Within DFT-r2SCAN, TaTi3Si3Ge [Pm] is found to have a DOS within ~0.2 eV of E_F of 0.452 states/eV per atom.